Computed values

According to HSE06-D3(BJ)//r2SCAN+rVV10, the reaction MoF6 → MoF5* + F* on adsorbate-free amorphous Al2O3 (surface cell area 1.11 nm²) (remark: r2SCAN+rVV10 missed its lab check on barriers; a higher saddle may lie on the way; one patch of a glass that a learned potential made) has a ΔE‡ relative to the separated reactants of -2.39 eV.